Computed values

Formula, Case, Theory, Remark, Result
Cu in place of one Ta atom 0.6 Å below the N-terminated ε-TaN(10-11) surface, -, rev-vdW-DF2, this method missed its lab check on pure metals, "substitution energy (Cu taken from solid Cu, Ta returned to solid Ta) 1.75 eV; segregation energy (from the like site 3.7 Å deep, negative if this site is favored) -2.75 eV"
Ni-terminated δ-Ni2Si(100) with Si substituted for one first-layer Ni atom, axes b < a < c, BEEF-vdW on rescaled rev-vdW-DF2 geometries, the same calculation in rev-vdW-DF2 missed its lab check on pure metals; the clean slab may be magnetic, "substitution energy (Si taken from solid Si, Ni returned to ferromagnetic solid Ni) 0.03 eV"
single Cu-for-Si substitution in the terminating Si plane of CoSi2(111), -, BEEF-vdW on rescaled rev-vdW-DF2 geometries, the same calculation in rev-vdW-DF2 missed its lab check on pure metals; the thin clean slab is slightly more stable with its upper planes slid, "substitution energy (Cu taken from solid Cu, Si returned to solid Si) 1.24 eV; segregation energy (from the like site 6.1 Å deep, negative if this site is favored) 0.00 eV"
Br-doped stepped Mo(321) (one substitutional dopant in the top plane), Br relaxes off the site, rev-vdW-DF2, this method missed its lab check on pure metals, "substitution energy (Br taken from gaseous HBr minus ½ H2, Mo returned to solid Mo) -2.26 eV; segregation energy (from the like site 4.0 Å deep, negative if this site is favored) -5.73 eV"
Al in place of one Ti atom in the top plane of the Si/Ti-terminated C54-TiSi2(131) surface, axes a < b < c, rev-vdW-DF2, this method missed its lab check on pure metals, "substitution energy (Al taken from solid Al, Ti returned to solid Ti) 0.81 eV; segregation energy (from the like site 4.6 Å deep, negative if this site is favored) -1.87 eV"
substitutional Ge at the Ir site 2.3 Å below the Al/Ir-terminated IrAl(110) surface, -, rev-vdW-DF2, this method missed its lab check on pure metals, "substitution energy (Ge taken from solid Ge, Ir returned to solid Ir) 2.32 eV; segregation energy (from the like site 4.4 Å deep, negative if this site is favored) -0.94 eV"
chlorine replacing one molybdenum atom 1.7 Å beneath the silicon-terminated (10-11) face of hexagonal MoSi2, Cl relaxes off the site, r2SCAN+rVV10 on rescaled rev-vdW-DF2 geometries, "the same calculation in rev-vdW-DF2 missed its lab check on pure metals; a host atom moved far off its site; metastable, as a structure with a displaced host atom lies lower", "substitution energy (Cl taken from gaseous HCl minus ½ H2, Mo returned to solid Mo) 1.98 eV"
Ag in place of one Ni atom 3.8 Å below the Si-terminated NiSi2(111) surface, -, rev-vdW-DF2, "this method missed its lab check on pure metals; metastable, as a structure with a displaced host atom lies lower", "substitution energy (Ag taken from solid Ag, Ni returned to ferromagnetic solid Ni) 3.30 eV"
Si-terminated PtSi(011) slab with W substituted at one Si site 5.1 Å below the surface, axes b < a < c, r2SCAN+rVV10 on rescaled rev-vdW-DF2 geometries, the same calculation in rev-vdW-DF2 missed its lab check on pure metals, "substitution energy (W taken from solid W, Si returned to solid Si) 3.82 eV"
single iodine atom substituted into the titanium lattice 2.2 Å beneath the (0001) face, -, r2SCAN+rVV10 on rescaled rev-vdW-DF2 geometries, "the same calculation in rev-vdW-DF2 missed its lab check on pure metals; magnetic, but relaxed without spin", "substitution energy (I taken from gaseous HI minus ½ H2, Ti returned to solid Ti) 0.98 eV"
single magnesium atom substituted into the rhodium lattice 1.2 Å beneath the (110) face, -, r2SCAN+rVV10 on rescaled rev-vdW-DF2 geometries, the same calculation in rev-vdW-DF2 missed its lab check on pure metals, "substitution energy (Mg taken from solid Mg, Rh returned to solid Rh) -1.07 eV; segregation energy (from the like site 5.2 Å deep, negative if this site is favored) -0.24 eV"
Hf_Ta defect 1.3 Å beneath the Al-terminated (110) surface of Al3Ta, -, rev-vdW-DF2, this method missed its lab check on pure metals, "substitution energy (Hf taken from solid Hf, Ta returned to solid Ta) -0.34 eV; segregation energy (from the like site 4.0 Å deep, negative if this site is favored) -0.15 eV"
"O_Si in CsCl-type RuSi(110) (Ru/Si termination, site depth 2.1 Å)", O relaxes off the site, BEEF-vdW on rescaled rev-vdW-DF2 geometries, "the same calculation in rev-vdW-DF2 missed its lab check on pure metals; metastable, as the impurity lies over 1 eV lower away from the site", "substitution energy (O taken from gaseous H2O minus H2, Si returned to solid Si) 4.29 eV; segregation energy (from the like site 4.2 Å deep, negative if this site is favored) 0.67 eV"
Ni in place of one Ru atom 2.1 Å below the Ru(0001) surface, -, rev-vdW-DF2, this method missed its lab check on pure metals, "substitution energy (Ni taken from ferromagnetic solid Ni, Ru returned to solid Ru) 0.47 eV; segregation energy (from the like site 4.2 Å deep, negative if this site is favored) 0.14 eV"
Al-terminated Al3Ti(110) slab with Ge substituted at one Al site 1.1 Å below the surface, -, rev-vdW-DF2, this method missed its lab check on pure metals, "substitution energy (Ge taken from solid Ge, Al returned to solid Al) -0.25 eV; segregation energy (from the like site 4.0 Å deep, negative if this site is favored) -0.03 eV"
single molybdenum atom substituted into the platinum lattice 4.6 Å beneath the (111) face, -, r2SCAN+rVV10 on rescaled rev-vdW-DF2 geometries, the same calculation in rev-vdW-DF2 missed its lab check on pure metals, "substitution energy (Mo taken from solid Mo, Pt returned to solid Pt) -1.90 eV"
single C-for-Si substitution in the terminating Si plane of IrSi(011), axes b < a < c, rev-vdW-DF2, this method missed its lab check on pure metals, "substitution energy (C taken from gaseous CH4 minus 2 H2, Si returned to solid Si) 3.95 eV; segregation energy (from the like site 4.5 Å deep, negative if this site is favored) -1.02 eV"
single tungsten atom substituted into the copper lattice 5.4 Å beneath the (100) face, -, BEEF-vdW on rescaled rev-vdW-DF2 geometries, the same calculation in rev-vdW-DF2 missed its lab check on pure metals, "substitution energy (W taken from solid W, Cu returned to solid Cu) 2.13 eV"
H incorporated at one Si lattice site in the surface plane of CoSi(100) with mixed Co–Si termination, "H sits at the side of the vacancy, whose formation is included", RPBE on rescaled rev-vdW-DF2 geometries, "the same calculation in rev-vdW-DF2 missed its lab check on pure metals; the clean slab may be magnetic; run without spin, though it may be magnetic", "substitution energy (H taken from gaseous ½ H2, Si returned to solid Si) 1.66 eV"
single substitutional Sb impurity in the surface plane of Ir(100), -, rev-vdW-DF2, "this method missed its lab check on pure metals; the real surface reconstructs, unlike this one", "substitution energy (Sb taken from gaseous SbH3 minus 3/2 H2, Ir returned to solid Ir) -3.16 eV; segregation energy (from the like site 3.8 Å deep, negative if this site is favored) -3.03 eV"
Mn in place of one Al atom in the top plane of the Al(111) surface, -, r2SCAN+rVV10 on rescaled rev-vdW-DF2 geometries, the same calculation in rev-vdW-DF2 missed its lab check on pure metals, "substitution energy (Mn taken from a free Mn atom, Al returned to solid Al) -3.74 eV; segregation energy (from the like site 4.7 Å deep, negative if this site is favored) 0.24 eV"
substitutional W at the Si site 2.5 Å below the Ni/Si-terminated NiSi(111) surface, axes b < a < c, BEEF-vdW on rescaled rev-vdW-DF2 geometries, "the same calculation in rev-vdW-DF2 missed its lab check on pure metals; a whole plane shifted sideways, so it may depend on the slab's size", "substitution energy (W taken from solid W, Si returned to solid Si) 2.27 eV; segregation energy (from the like site 4.9 Å deep, negative if this site is favored) -0.56 eV"
Ni_Ta defect 4.2 Å beneath the Si-terminated (10-12) surface of TaSi2, -, RPBE on rescaled rev-vdW-DF2 geometries, the same calculation in rev-vdW-DF2 missed its lab check on pure metals, "substitution energy (Ni taken from ferromagnetic solid Ni, Ta returned to solid Ta) 2.27 eV"
Ag in place of one Nb atom 2.2 Å below the Nb(110) surface, -, RPBE on rescaled rev-vdW-DF2 geometries, the same calculation in rev-vdW-DF2 missed its lab check on pure metals, "substitution energy (Ag taken from solid Ag, Nb returned to solid Nb) 1.10 eV; segregation energy (from the like site 4.6 Å deep, negative if this site is favored) 0.53 eV"